First-principles data

SmPt₂Zn₂ (P4/mmm, #123); PBEsol+U; computed band-gap energy: 0.0 eV
diphosphorus triselenide (P3̄m1, #164); rev-vdW-DF2 (remark: doubtful: the gap is so narrow that the bands may be crossed or inverted); computed band-gap energy: 0.1 eV
Ca₂Co₂O₅ (P4/mmm, #123); PBEsol (remark: not the ground state); computed band-gap energy: 0.0 eV
Cr₂PdB₂ (Immm, #71); r2SCAN-L (remark: not the ground state; doubtful); computed band-gap energy: 0.0 eV
Bi₂PS (R3̄m, #166), on the lattice of Bi2AsS; r2SCAN; computed band-gap energy: 0.0 eV
FePd₄Zn (P4/mmm, #123), +2.4% shear strain between [110] and [001]; PBEsol+DMFT (remark: not the ground state); computed band-gap energy: 0.0 eV
Al₃B₅N₈ (P6̄m2, #187), at 4 GPa; LDA (remark: doubtful: the cells may differ in a second way, such as a distortion that only some of them made, so their differences needn't come from the stated change); computed band-gap energy: 0.0 eV
La₄PdO₇ (C2/m, #12), -4.5% uniaxial strain along [100]; HSE06; computed band-gap energy: 2.1 eV
Ba₃MoO₆ (C2/m, #12), +2.25% shear strain between [100] and [010]; HSE06; computed band-gap energy: 3.4 eV
LiSb₃O₄Br₂ (Amm2, #38), -1% biaxial strain in the (100) plane; DD-RSH-CAM; computed band-gap energy: 2.9 eV
LaPdSb₂ (P4/nmm, #129), on the lattice of UPdSb2; HSE06; computed band-gap energy: 0.0 eV
AlB₅N₆ (P3m1, #156); vdW-DF-C09; computed band-gap energy: 3.3 eV